DFT results

r2SCAN predicts that AgIn8Bi2 (space group C2/m) has a nearest neighbours (Ag–In) of 2.83 Å, a nearest neighbours (In–In) of 3.08 Å and a nearest neighbours (In–Bi) of 3.14 Å.

r2SCAN predicts that Ba2Pt3CuSn4 (space group P-4m2) has a mean Bader basin volume (Ba) of 25.6 Å³, a mean Bader basin volume (Pt) of 27.4 Å³, a mean Bader basin volume (Cu) of 18.0 Å³ and a mean Bader basin volume (Sn) of 22.4 Å³.